Formula	Symmetry	Case	Functional	Remark	Result
post-reaction complex for the gas-phase ligand metathesis CuCl + SiH$_2$I$_2$ → CuI + SiH$_2$ClI	-	singlet	ωB97X-D3(BJ)	-	Cu-Cl internuclear distance for the bond broken in going from reactants to products 3.48 Å; copper-chlorine bond order from Mayer analysis for the bond that the reaction breaks 0.00; Si-I internuclear distance for the bond broken in going from reactants to products 4.62 Å; silicon-iodine bond order from Mayer analysis for the bond that the reaction breaks 0.00; r(Cu–I) for the bond made in the reaction 2.38 Å; Cu-I MBO (bond formed on reaction) 1.04
OH-terminated amorphous SiO$_2$ (4.1 OH nm⁻²)	-	(ethylcyclopentadienyl)(pyrrolyl)ruthenium adsorbed on a full inhibitor layer of acetic acid (bound by AcOH + OH* → C2H3O2* + H2O; 3.4 per nm²), 1.45 nm² cell, gas at 10 Pa	transition-state theory on optB88-vdW//r2SCAN+rVV10	not checked against measurements; one patch of a glass that a learned potential made; the slab has a lower form; with estimated vibrations	common logarithm of the fraction of sites occupied by the intact molecule at equilibrium at 250 °C, disregarding reactions -5.5
a-InGaZnO$_4$ (cooling rate 3 K/ps)	-	Zn atom (bonded to 4 O; 3.47 Å from the defect) at an O vacancy (charge +2; the missing O was bonded to 1 In, 1 Ga and 1 Zn; nearest metals Zn at 2.3 Å, Zn at 2.8 Å, Ga at 3.0 Å, Ga at 3.0 Å and In at 3.2 Å)	LAK on r2SCAN geometries	such values missed their lab check; a learned potential made the glass	C_Q (e²qQ/h) of ⁶⁷Zn 22.4 MHz
BuSH adsorbed on bare Ru(0001)	-	coverage 0.99 per nm², intact	rev-vdW-DF2	the same calculation in r2SCAN+rVV10 missed its lab check; at best metastable, as a reacted form is lower in r2SCAN+rVV10	adsorption energy, defined as E(adsorbate/surface) − E(surface) − E(free adsorbate) -1.84 eV
reaction 1/5 Mo3Si(s) + MoCl4(g) → 8/5 MoCl2(s) + 1/5 SiCl4(g)	-	-	rev-vdW-DF2	this method missed its lab check, putting depositions too far uphill	electronic reaction energy ΔE$_r$ -2.30 eV; Δ$_r$G at 200 °C, p$_i$ = 1 bar for every gas -1.29 eV; Δ$_r$G at 300 °C, p$_i$ = 1 bar for every gas -1.09 eV; Δ$_r$G at 400 °C, p$_i$ = 1 bar for every gas -0.89 eV
MgIr$_3$Si$_7$	No. 167	r2SCAN structure	LAK + Boltzmann transport with a constant relaxation time	the same calculation in r2SCAN missed its lab check on Hall coefficients for a constant mean free path	low-field ordinary Hall constant at 295 K for a field applied along the a direction (positive if hole-like) 8.28 ×10⁻¹⁰ m³/C; normal Hall coefficient at 295 K in a weak magnetic field parallel to c (negative for n-type conduction) 9.74 ×10⁻¹⁰ m³/C; low-field ordinary Hall constant at 295 K, averaged over field directions (positive if hole-like) 8.76 ×10⁻¹⁰ m³/C
bixbyite indium(III) oxide	-	beryllium replacing indium (Be$_{In}$), on the In site with 6 O neighbours at a mean 2.19 Å, net spin 1 μB at charge 0 and 0 μB at charge -1	DFT (r2SCAN)	the same atoms are lower as another defect; this method missed its lab check	transition level ε(0/-) measured from the VBM 0.52 eV; transition level ε(0/-) measured down from the CBM 1.15 eV
monoclinic hafnia	-	diffusion of the S$_{O}$-V$_{O}$ complex, path: the lowest for long-range travel within one plane, charge +2	DFT (PBEsol)	a rival form or path lies close; not checked against measurements	minimum eigenvalue of ΔP$_{ij}$ = P$_{ij}$(saddle) − ⟨P$_{ij}$(ground state)⟩, averaged over orientations, P being the elastic dipole tensor (positive for expansion) -1.5 eV; middle eigenvalue of ΔP = P$_{saddle}$ − ⟨P$_{ground}$ state⟩, with ⟨ ⟩ the average over orientations (positive for lattice expansion) 3.9 eV; largest principal value of the saddle-point elastic dipole tensor relative to the orientationally averaged ground-state dipole tensor (positive for lattice expansion) 11.5 eV
gas-phase dissociative ionization e⁻ + SeCl(NEtMe) → SeCl⁺ + NEtMe + 2 e⁻	-	-	r2SCAN-D4//ωB97X-D3(BJ)	not checked against measurements	thermochemical threshold at 0 K 11.41 eV
bare α-Al$_2$O$_3$(0001) slab	-	ordered monolayer of the thiol C12H23F3S (R-SH → RS* + H*, R = 12,12,12-trifluorododecyl, H* on a surface anion), 3.41 molecules per nm², 2 per cell	BEEF-vdW on rev-vdW-DF2 geometries	this kind of calculation missed its lab check; such changes were mostly too negative	Φ$_{coated}$ − Φ$_{uncoated}$ (step in E$_{vac}$ at zero band bending) 2.41 eV
TiN(100) (clean surface)	-	C atom (bonded to 2 F and C, and to Ti of the surface; one of 2 alike) of intact adsorbed hexafluorobutadiene, coverage 0.86 per nm²	PBEsol ΔSCF on r2SCAN+rVV10 geometries	not checked against measurements; partly dissociated, with a bond stretched by over 18%; at best metastable, as a reacted form is lower	ΔBE(C 1s) vs. C bonded to 2 F and C in C$_4$F$_6$(g) after adding Φ of the adsorbate-free surface -5.76 eV
initially bare Ge(100), with buckled dimers (p(2×2)), after adsorbing 6.3 Cl per nm²	-	reaction HCl(g) → Cl(surface) + 1/2 H2(g), 1.28 nm² cell	r2SCAN+rVV10	this method missed its lab check on metals	mean energy of reaction for building up this coverage from zero -1.28 eV
Rh$_2$Ga$_9$	No. 14	r2SCAN structure, axes b < a < c	r2SCAN + Boltzmann transport with a constant mean free path	this method missed its lab check	single-band carrier concentration at 295 K from the absolute value of the mean R$_H$ 4.10 ×10²² cm⁻³; Hall mobility μ$_H$ at 295 K per nanometer of mean free path 0.571 cm²/(V s)
Heusler Au$_2$ZrIn	-	-	RPBE + Boltzmann transport with electron-phonon scattering	the same calculation in r2SCAN missed its lab check	phonon contribution to the electrical resistivity at 295 K 24.6 μΩ·cm; λ$_{mfp}$ at 295 K, from ρλ/ρ$_e$-ph 6.03 nm
oxygen–palladium neutral-atom pair in isolation	-	lowest electronic state found, spin-unrestricted	scalar-relativistic r2SCAN	-	expectation value of S² at a separation of 1.1 Å 2.01; expectation value of S² at a separation of 1.2 Å 2.01; expectation value of S² at a separation of 1.3 Å 2.01; expectation value of S² at a separation of 1.4 Å 2.01; expectation value of S² at a separation of 1.5 Å 2.01; expectation value of S² at a separation of 1.6 Å 2.01
Ge_Mo defect 0.7 Å below the Mo(111) surface	-	-	rev-vdW-DF2	-	height of Ge relative to the top atomic plane of the clean surface -0.55 Å; off-site relaxation distance of germanium 0.18 Å; d$_{min}$(Ge–Mo) 2.68 Å; Bader charge of the germanium atom -0.55 e; largest host-lattice atomic displacement u$_{max}$ 0.07 Å
gas-phase dissociation AuMe2(PMe3)⁺ → AuMe(PMe3) + CH3⁺	-	-	ωB97M-V//ωB97X-D3(BJ)	not checked against measurements	0 K dissociation energy 4.12 eV
a-InGaZnO (In:Ga:Zn = 2:1:2) with one O atom replaced by N	-	at an O site originally bonded to Ga at 1.82 Å, Ga at 1.85 Å, Zn at 1.98 Å, Fermi level at the conduction band minimum, against ½N2 and ½O2	HISS	a learned potential made the glass; not checked against measurements, and a related check on crystals missed; a single hole may be bound too weakly; one site in one model	ΔE$_f$ (charge 0) 4.68 eV
unsupported 4-cation-layer (100) slab cleaved from ferroelectric o-Hf$_{0.5}$Zr$_{0.5}$O$_2$ (Pca21)	-	polar axis c, Hf and Zr in alternate planes, bare	r2SCAN+rVV10	not checked against measurements; it may have no barrier to the lower form; only metastable	average bond length d$_{avg}$ of O coordinated to 2 metal atoms at the surface with positive polarization charge 2.02 Å; average Bader charge of 2-fold coordinated O on the positive polar surface -1.27 e; average bond length d$_{avg}$ of O coordinated to 3 metal atoms at the surface with positive polarization charge 2.12 Å; average Bader charge of 3-fold coordinated O on the positive polar surface -1.33 e
Si-Ge bond oxidation in SiGe (modeled as a SiH(GeH$_3$)(OH)-GeH$_3$ cluster) by peracetic acid (PAA) in aqueous solution	-	3 further explicit waters, etchant at 1 mol/L, multistep oxidation	ωB97M-V/SMD//B3LYP-D4	this method missed its lab check	E$_{el}$(reactant complex) − E$_{el}$(separated reactants) -40.6 kJ/mol; electronic energy of the first transition structure (Si–O formation accompanied by 2 H transfers) measured from the reactants at infinite separation 12.3 kJ/mol; electronic energy of the first intermediate (adduct) relative to the separated reactants 6.7 kJ/mol; electronic energy change from the isolated reactants to transition state 2 (2 transfers of hydrogen) 8.8 kJ/mol; electronic energy of the second intermediate (adduct) relative to the isolated reactants -24.9 kJ/mol; electronic energy of the third transition state relative to the separated reactants (Si-O forms, Ge-O forms, Si-Ge breaks and O-O breaks) 22.8 kJ/mol
Ti2TlC	P63/mmc	r2SCAN structure	DFT (PBEsol)	-	Sharvin conductance per unit area through the (0001) plane 0.165 ×10¹⁵ S/m²; Sharvin conductance per unit area through the (10-10) plane 0.444 ×10¹⁵ S/m²; Sharvin conductance per unit area through the (11-20) plane 0.427 ×10¹⁵ S/m²; Sharvin conductance per unit area through the (10-11) plane 0.438 ×10¹⁵ S/m²
Al-doped rutile TiO$_2$ with 2 Al replacing Ti and 1 O vacancy per 16 formula units	-	lowest arrangement found, (001) film at +1% biaxial strain, space group Cm, the ideal rutile cell's axes a ≤ b	PBEsol on r2SCAN+rVV10 geometries	not checked against measurements; the rutile cell can't hold a distortion that may lower it	⟨Z*$_{aa}$⟩ of Al 3.91 e; average Al Born charge Z* parallel to b 3.91 e; mean Al Born charge Z* parallel to the c axis 3.49 e; ⟨Z*$_{aa}$⟩ of Ti 5.39 e; average Ti Born charge Z* parallel to b 5.39 e; mean Ti Born charge Z* parallel to the c axis 7.13 e
the reaction SiH4* → SiH3* + H* on Si-terminated tetragonal MoSi2(112) precovered with 14.5 F per nm²	-	1.24 nm² cell	harmonic transition-state theory on optB88-vdW//rev-vdW-DF2	the same calculation in rev-vdW-DF2 missed its lab check on clean surfaces' barriers; the surface itself rearranges; the layer rearranges into a higher form than its reference, and a lower one may exist; an adsorbed state may be short-lived; the layer has a lower arrangement that the search missed; the barrier may be too high, as the path starts above the reactants' lowest state; the saddle has no imaginary mode on a rigid slab; may include a further rebuilding of the surface	log10 of the reverse rate constant in s⁻¹ at 300 °C, per site at unit coverages 1.3
Ti-alloyed polar Pca2₁ Hf$_{0.5}$Zr$_{0.5}$O$_2$ with Ti on 6.25% of cation sites	-	(111) film at +1% biaxial strain, one quasi-random Hf15Zr15Ti2O64 cell, uniform polarization reversal with oxygen crossing the cation planes, through Pbcm	DFT (LDA)	the same calculation in r2SCAN+rVV10 missed its lab check; real films switch at far lower fields	intrinsic E$_c$ from the steepest slope of the path (forward) 15.7 MV/cm; intrinsic coercive field from the maximum slope of the switching path, backward 16.9 MV/cm
the third transition state in the aqueous cleavage of the Ga-O bond of Ga(OH)2(H2O)-OGa(OH)2(H2O) (a cluster model of Ga2O3) by HF2⁻	-	3 further explicit waters, etchant at 1 mol/L, a path on which the metal first binds the new group; at this point: Ga-O breaks	ωB97M-V/SMD//B3LYP-D4	-	bond order (Wiberg) of the Ga–O linkage to the departing fragment 0.12; IAO charge on the central Ga atom 1.41 e; leaving O atom charge (IAO) -0.87 e
platinum silicide (PtSi)	No. 62	[100](010) slip, between atomic planes 1.80 Å apart, axes b < a < c	DFT (r2SCAN)	-	slip vector magnitude 5.617 Å
phosphorus–palladium neutral-atom pair in isolation	-	lowest electronic state found, relative to the separate atoms	scalar-relativistic CCSD(T)	not checked against measurements	interaction energy ΔE$_{int}$ at 2 Å -1.895 eV
wurtzite aluminum nitride	No. 186	carbon replacing nitrogen (C$_{N}$), charge +2, spin 1/2, about Cs symmetry, nucleus: Al with 3 N at 1.84 to 1.89 Å and 1 C at 2.30 Å, 2.3 Å from the atom with the most spin, mean of 2 alike	PBEsol on HSE06 geometries	this charge is never the stable one; the ground state is unsure; the isotropic part lacks core polarization	isotropic ²⁷Al HFCC 30.5 MHz; ²⁷Al dipolar hyperfine coupling b (A$_∥$ = a$_{iso}$ + 2b) 7.66 MHz
P42/nmc-phase HfO$_2$ with 3.12% Al and 3.12% Gd cation substitution, compensated by vacancies on 1.56% of the O sites	-	stress-free, one quasi-random Hf30AlGdO63 cell	DFT (PBEsol)	not checked against measurements; the tetragonal cell is distorted, and is tetragonal only on average	mean optical dielectric constant 5.04
vacancy of N beside a vacancy of N in free-standing monolayer h-BN	-	-	rev-vdW-DF2	the conduction band edge is a weakly bound state; such values missed their lab check	transition level ε(2+/+) measured down from the CBM 6.11 eV; transition level ε(+/0) measured down from the CBM 4.31 eV; transition level ε(0/-) measured down from the CBM 0.75 eV
amorphous InGaZnO_x (In/Ga/Zn molar ratio 1/1/2)	-	12 O atoms (those within 4 Å of the defect) at interstitial H (charge -1; as H on metal; nearest metals Zn at 1.7 Å, In at 1.9 Å, Zn at 2.3 Å, Zn at 2.9 Å and Ga at 3.1 Å)	DFT (r2SCAN)	not checked against measurements; a learned potential made the glass; usually not the lowest form at this charge; includes a lasting rearrangement of the glass; without the cell's charged background, about 0.2 eV higher per unit of positive charge	mean initial-state ΔE$_B$(O 1s) relative to the same atoms with no defect -0.10 eV
the aqueous cleavage of the Si-O bond of Si(CH3)(OCH3)(CH2OC(O)(C(CH3)(=CH2)))-OCH3 by acid hydrolysis with H3O⁺	-	3 further explicit waters, etchant at 1 mol/L, associative path	ωB97M-V/SMD//B3LYP-D4	this method missed its lab check; probably too high, as the hydronium must stay beside the bond	gas-phase electronic energy component of the Gibbs free energy of activation at 25 °C -60.8 kJ/mol; continuum solvation term of the activation Gibbs energy ΔG‡ at 25 °C 53.7 kJ/mol; zero-point energy contribution to the Gibbs free energy of activation at 25 °C 10.7 kJ/mol; thermal enthalpy part of the Gibbs energy barrier at 25 °C -4.3 kJ/mol; contribution of the entropy of activation to ΔG‡ at 25 °C (−TΔS‡) 65.0 kJ/mol